First-principles data

When Mn2CoSb (F-43m, No. 216) is calculated with SCAN+rVV10, the calculated band gap is 0.00 eV.
When a Si dopant on an Al site (Si_Al) in Fe7Al (I4/mmm, No. 139) (1-in-4 replacement) is calculated with PET-OMat-S (machine-learned potential), the substitution energy is -0.42 eV.